First-principles data

compound & symmetry & case & functional & remark & result \\
\hline
HfTi4N4(001) slab & I4/m & t_film = 6.3 Å & r2SCAN & - & surface energy 1.58 J m⁻² \\
Sr2Pd3 & Cmce & (110) surface, 7.2 Å film & r2SCAN & - & E_vac − EF 3.16 eV \\
AuGaBrI3 & P1 & sheet, 2 layers & rev-vdW-DF2 & doubtful & electron effective mass 1.65 mₑ \\
Y3SnTe2 & Immm & I substituting for Te, 25% I & PBEsol & - & mean density of states in a window of roughly ±0.4 eV centred on EF 0.441 states/eV per atom \\
Pd2Au2Ag3(110) slab & C2/m & t_film = 3.7 Å & HSE06 & doubtful & mean density of states in a window of roughly ±0.2 eV centred on EF 0.421 states/eV per atom \\
Hf2Cr3Mn & R-3m & neutral Cr vacancy (V(Cr)), 24-atom supercell, elemental reference states & PBEsol & - & formation enthalpy 3.33 eV \\
Hg2SeTe(100) slab & Pmn21 & t_film = 13.4 Å & Stillinger-Weber (force field) & - & surface energy 0.46 J m⁻² \\
LiSc2TaO6 & R3 & neutral Sc vacancy (V(Sc)) (site 2 of 2), supercell size: 70 atoms & HISS & - & computed E_LUMO − E_HOMO 3.121 eV; net μ_spin per cell 1 μB; largest on-site spin moment 0.828 μB \\
Rb2CrF6 & Fm-3m & neutral Rb interstitial (Rb(i)), supercell size: 36 atoms & HSE06 & - & mean density of states in a window of roughly ±0.4 eV centred on EF 0.109 states/eV per atom; spin polarization near the Fermi level 100 %; net μ_spin per cell 9 μB; largest on-site spin moment 2.333 μB \\
TiAuZn2(110) slab & F-43m & t_film = 4.4 Å & r2SCAN & - & computed Eg 0.00 eV \\
Mg3LaRh8 & Cm & neutral Mg on the Rh site (Mg(Rh)) (site 4 of 4), 36-atom supercell, elemental reference states & HSE06 & doubtful: it includes the strain energy of another functional's geometry & formation enthalpy -0.24 eV \\
Mg2Ga(10-10) slab & P-62m & t_film = 4.7 Å & PET-OMat-S (machine-learned potential) & - & surface energy 0.66 J m⁻² \\
ZrCo6Si6(10-11) slab & P6/mmm & t_film = 11.0 Å & PBEsol & - & mean density of states in a window of roughly ±0.2 eV centred on EF 0.652 states/eV per atom \\
CaMnCl6 & C2 & sheet, 2 layers & rVV10 & - & VBM depth below vacuum 7.83 eV \\
Na2CdTiO4(100) slab & I-4 & t_film = 5.1 Å & PBEsol & - & VBM depth below vacuum 5.05 eV \\
SrCuSi3 & I4mm & neutral Sr vacancy (V(Sr)), 25-atom supercell, elemental reference states & PBEsol & doubtful & formation enthalpy 3.15 eV \\
SrNb2O6 & P-31m & - & LDA & - & heat of formation -3.23 eV atom⁻¹ \\
TlNiGaF6(11-20) slab & P312 & t_film = 7.8 Å & r²SCAN+rVV10 & doubtful: it includes the strain energy of another functional's geometry & surface energy 0.63 J m⁻² \\
AgInSTe & I212121 & - & r2SCAN & - & computed max. energy gap near EF 0.679 eV; computed E_LUMO − E_HOMO 0.679 eV \\
Ca3VN3 & Cmcm & Cd atom occupying a vanadium lattice site (Cd(V)), 1 of 4 replaced & PBEsol+DMFT & - & largest lasting magnetic moment of any d shell in the paramagnetic regime 0.383 μB; maximum instantaneous local moment of a d shell 1.627 μB \\
MgHf2In3 & P4/mmm & - & LDA & - & mean density of states in a window of roughly ±0.4 eV centred on EF 0.506 states/eV per atom \\
Mg3Zr & P63/mmc & neutral Zr vacancy, 24-atom cell, Zr-rich & HSE06 & doubtful: it includes the strain energy of another functional's geometry & formation enthalpy 0.94 eV \\
Ga4Se3S & C2/m & isolated sheet, 1 ML & rVV10 & - & cleavage energy Ecl 0.31 J m⁻² \\
BeZnSe2(010) slab & Pmc21 & t_film = 6.6 Å & r²SCAN+D3(BJ) & - & computed Eg 3.09 eV \\
Co3CuAl2 & P4mm & neutral Cu vacancy (V(Cu)), 24-atom supercell, elemental reference states & PBEsol & - & formation enthalpy 1.16 eV \\
Zr8Au & I4/mmm & - & PET-MAD-S 1.6 (machine-learned potential) & doubtful: it relaxed to a cell whose proportions differ from the given one's by over 8% & heat of formation -0.10 eV atom⁻¹ \\
Sc2In4Te3S5 & Pm & - & rev-vdW-DF2 & - & heat of formation -0.87 eV atom⁻¹ \\
CsSnS3(110) slab & P-1 & t_film = 10.8 Å & HSE06 & - & mean NN distance 2.565 Å; separation of the film's two opposite outermost atomic planes 9.939 Å; shortest interatomic contact 2.088 Å \\
FrTlCl3 & R-3 & Ga atom occupying a Tl lattice site (Ga(Tl)) (site 1 of 2), 1 of 6 replaced & PBEsol & - & lattice parameter a 7.782 Å; mean dopant-site bond length (CN = 6) 2.380 Å; relative change in mean atomic volume -2.639 % \\
WNi4(101) slab & I4/m & t_film = 6.0 Å & r2SCAN & - & E_vac − EF 4.82 eV \\
L12 UAl3(111) slab & - & t_film = 4.9 Å & MS-PBEl & not the ground state & magnetization M 0.70 μB per atom \\
YSc2S3(11-20) slab & P-3m1 & t_film = 3.7 Å & HSE06 & - & computed Eg 0.00 eV \\